* hexagonal Zr-Ga-Al compound Zr₆Ga₂Al (101̄0) surface (P6̄2m, #189), 6.5 Å thick layer: DFT (r2SCAN) work function φ 3.58 eV
* hexagonal Zr-Ir-Pd-Al compound Zr₃Ir₂PdAl₃ (101̄0) surface (P6̄2m, #189), 12.3 Å thick layer: r2SCAN+SOC work function φ 3.97 eV
* tetragonal Ni-Cu-Al compound NiCu₂Al (100) surface (I4̄m2, #119), 9.1 Å thick layer: DFT-PBEsol work function φ 4.63 eV
* tetragonal La₅P₄S (001) surface (I4/mmm, #139), 14.9 Å thick layer: DFT (r2SCAN) work function φ 3.17 eV
* tetragonal Au-Ag-Al compound Au₂AgAl (110) surface (P4/mmm, #123), 6.6 Å thick layer: SOGGA work function φ 4.59 eV
* Co3Pd (I4/mmm), (100) surface, 5.4 Å film: r2SCAN+rVV10 work function φ 4.61 eV
* Mg2AuAg (Fm-3m), (110) surface, 9.2 Å film: TM work function φ 4.13 eV
* rhombohedral hafnium zinc carbide (Hf₂ZnC) (R3̄m, #166), (112̄0)-oriented surface, 8.1 Å thick layer: SG4 work function φ 3.17 eV
* monoclinic Cr-Rh compound Cr₃Rh₄ (001) surface (C2/m, #12), 11.6 Å thick layer: HSE12 work function φ 4.08 eV
* rhombohedral Ti-Cu-Al compound TiCuAl₂ (112̄0) surface (R3̄m, #166), 4.2 Å thick layer: r2SCAN+D3(BJ) work function φ 4.03 eV
* Pd₈SbTe₂, (100)-oriented slab, thickness t ≈ 7 Å (ordered-cell indices), Se substitution at the outermost Te sites: DFT (r2SCAN) work function φ 4.71 eV
* monoclinic Mn-Co-Pt-Ni compound MnCoPt₂Ni₂ (001) surface (P2/m, #10), 19.0 Å thick layer: DFT-PBEsol work function φ 5.12 eV